When YGa₂AlN₄ in Pmm2 is calculated with HSE06, the lattice parameter along the a axis is 3.292 Å, the lattice parameter b is 6.840 Å, the c lattice constant is 4.444 Å, the D_calc is 5.167 g/cm^3, the mean nearest-neighbor separation is 1.958 Å and the mean separation ⟨d⟩ between gallium and its 4 closest neighbors is 1.984 Å. We ran HISS on HfSb₂ (hafnium diantimonide) in P4/nmm and found that its calculated band gap is 0.00 eV.